| compound | space group | case | method | remark | result |
|---|---|---|---|---|---|
| amorphous SiO$_2$ film surface with an areal OH density of 4.1/nm² | - | AsH3 adsorbed, A = 1.45 nm², P = 10 Pa | transition-state theory on ωB97M-V//r2SCAN+rVV10 | not checked against measurements; one patch of a glass that a learned potential made; the slab has a lower form | log10 of the equilibrium fractional coverage by the intact molecule at 250 °C, ignoring reactions -7.3 |
| Al | Fm-3m | Mo_Al at the 1/2⟨110⟩ edge dislocation, 1/2⟨110⟩(111) slip system, dislocation line along ⟨112⟩, one defect every 9.8 Å along the dislocation | GGA-PBEsol | the same calculation in r2SCAN missed its lab check; only the best place tried, as it's hardly bound or is repelled | defect–dislocation binding energy, positive for attraction -0.03 eV |
| wurtzite-structure (B4) CoO(0001) with 5.7 bridging OH per nm², standing in for the native oxide of cobalt | - | reaction C6H6N* + H2O → aniline + OH* at a full inhibitor layer of aniline (bound by aniline + OH* → C6H6N* + H2O; 3.6 per nm²), A = 1.40 nm², P = 10 Pa | transition-state theory on optB88-vdW//r2SCAN+rVV10 | r2SCAN+rVV10 missed its lab check on layers' densities and losses; includes a rearrangement of the surface; this method nearly closes the oxide's gap | lg(r$_{net}$ / s⁻¹) per site, competing pathways excluded, T = 150 °C 0.4; lg(r$_{net}$ / s⁻¹) per site, competing pathways excluded, T = 250 °C 1.5; lg(r$_{net}$ / s⁻¹) per site, competing pathways excluded, T = 350 °C 2.3; lg(r$_{net}$ / s⁻¹) per site, competing pathways excluded, T = 450 °C 2.8 |
| amorphous Al$_2$O$_3$ film surface with an areal OH density of 7.2/nm² | - | reaction PhPO3H2 → C6H6O3P* + H* (by O-H scission; PhPO3H2 = phenylphosphonic acid), A = 1.11 nm², P = 10 Pa | transition-state theory on rev-vdW-DF2//r2SCAN+rVV10 | this method missed its lab check on sticking probabilities; a lower path may exist; includes a surface proton's move; one patch of a glass that a learned potential made; other bonds change too; the slab has a lower form; with estimated vibrations | log10 of the first-order rate constant for reaction of the adsorbed species, in s⁻¹, at 250 °C 5.5 |
| electron-impact dissociative attachment of VOF$_3$ gas forming VOF$_2$ and F⁻ | - | - | PBE0-D3(BJ)//ωB97X-D3(BJ) | not checked against measurements | 0 K thermochemical threshold energy 1.60 eV |
| amorphous InGaZnO4 (cooled at 270 K/ps) | - | O atom (bonded to 1 In, 1 Ga and 1 Zn; to 1 In, 1 Ga and 2 Zn without the defect; 2.76 Å from the defect) at an O vacancy (charge 0; the missing O was bonded to 3 In and 1 Ga; nearest metals In at 1.5 Å, In at 2.1 Å, In at 2.4 Å, Ga at 2.8 Å and In at 3.7 Å) | r²SCAN | not checked against measurements; a learned potential made the glass; with the core hole its sign may differ | initial-state O 1s core-level shift (CLS) from the mean O binding energy in the defect-free film 0.07 eV; ΔE$_B$(O 1s, initial state) with respect to the same site in the defect-free cell -0.17 eV |
| the gas-phase dissociative electron attachment e⁻ + MoO(OEt) → MoO⁻ + OEt | - | - | PBE0-D3(BJ)//ωB97X-D3(BJ) | not checked against measurements; a ground state's spin is unsure; a structure keeps a stray imaginary mode | 0 K thermochemical threshold energy 3.40 eV |
| clean W(110) | - | reaction [C3H8N]* + HfCp(NMe2)3 → NMe2* + [C3H8N]Hf(C5H5)(NMe2)2* (HfCp(NMe2)3 = (cyclopentadienyl)tris(dimethylamido)hafnium) at a full inhibitor layer of trimethylamine (bound by NMe3 → C3H8N* + ½ H2; 3.4 per nm²), A = 1.48 nm², P = 10 Pa | transition-state theory on rev-vdW-DF2//r2SCAN+rVV10 | not checked against measurements; from a constrained structure, not a true saddle; the final products' energy is unknown; with estimated vibrations | lg(r$_{net}$ / s⁻¹) per site, competing pathways excluded, T = 150 °C -39.3; lg(r$_{net}$ / s⁻¹) per site, competing pathways excluded, T = 250 °C -33.2; lg(r$_{net}$ / s⁻¹) per site, competing pathways excluded, T = 350 °C -29.0 |
| cyclo[C(C(CH)(CH$_3$))CHCHC(CH$_2$)CHCH]_ad → cyclo[C(C(C)(CH$_3$))CHCHC(CH$_2$)CHCH]_ad + H_ad on the (0001) surface of Ru | - | - | r2SCAN+rVV10//rev-vdW-DF2 | the same calculation in rev-vdW-DF2 missed its lab check | E$_{TS}$ − E$_{IS}$, with the adsorbed reactant as initial state 0.26 eV |
| gas-phase reaction SiI(OMe)3 → Si(OMe)3 + I | - | - | ωB97M-V//PBE0-D3(BJ) | - | BDE at 298 K 346.2 kJ/mol; Gibbs free energy of reaction at 298 K and 1 bar 302 kJ/mol; Gibbs free energy of reaction at 500 K and 1 bar 273 kJ/mol; Gibbs free energy of reaction at 700 K and 1 bar 244 kJ/mol |
| 4H-CSi | - | substitutional Rh on the Si site (RhSi), at a hexagonal (h) Si lattice site, total spin moment 2 μB in the -1 charge state and 3 μB in the -2 charge state | HSE | such energies were too low in their lab check | photon energy of vertical emission on electron capture at charge -1, if radiative 0.18 eV; E$_{abs}$ for electron photoemission to the conduction band from q = -2 (vertical) 0.79 eV; vertical emission energy for recombination of a valence band hole with the defect in charge state -2 2.35 eV; vertical photoionisation energy for hole release from charge state -1 2.96 eV |
| the gas-phase dissociation SnPhCl3⁺ → SnPhCl2⁺ + Cl | - | - | ωB97M-V//ωB97X-D3(BJ) | not checked against measurements | fragmentation energy at 0 K 1.74 eV |